DFT results

Crystal & System & Theory & Remark & Quadrupole coupling C_Q of ¹⁷O [MHz] & Field-gradient asymmetry η \\
\hline
low-density amorphous InGaZnO$_{4}$ (4.75 g/cm³) & O atom (bonded to 1 In and 2 Zn; 4.00 Å from the defect) at an O vacancy (charge 0; the missing O was bonded to 3 In; nearest metals In at 1.9 Å, In at 2.0 Å, In at 3.0 Å, Zn at 3.3 Å and In at 3.6 Å) & DFT-r2SCAN & such values missed their lab check; a learned potential made the glass; the sign means little, as η is near 1 & -3.92 & 0.99 \\